* monoclinic mercurous sulfate (Hg2SO4) in P2/c, no. 13, neutral missing S atom (v(S)), 28-atom supercell, elemental reference states: SevenNet-0+D3(BJ) (machine-learned potential) defect formation energy 7.84 eV
* rhombohedral GeSb2Se2Te2 in R3m, no. 160, neutral Ge-on-Sb antisite defect (Ge(Sb)) (next to 3 Sb and 3 Te), 28-atom supercell, elemental reference states: LDA (remark: doubtful: it includes the strain energy of another functional's geometry) defect formation energy 0.35 eV
* rock-salt magnesium selenide(001), 5.4 Å thick: LDA CBM depth below vacuum 3.36 eV
* tetragonal Ti2ZrHfO8 in I-4m2, no. 119, neutral missing Ti atom (v(Ti)) (site 2 of 2), 36-atom supercell, elemental reference states: MACE-MPA-0 (machine-learned potential) defect formation energy 14.11 eV
* rhombohedral GaAl3As3Bi(11-20) in R3m, no. 160, 10.3 Å thick: HSE06 calculated minimum vertical band gap 1.361 eV
* LiInSe2 in Pna21: PET-OMAD-S+D3(BJ) (machine-learned potential) volume per atom 24.7 Å^3/atom
* tetragonal GaAlIn2Sb4 in P-42m, no. 111: PBEsol ΔH_mix relative to InAlSb2 (P-4m2) and InGaSb2 (P-4m2) 1.360 meV atom⁻¹
* monoclinic MoTiZr2Si4 in Pm, no. 6: PBE volume per atom 16.2 Å^3/atom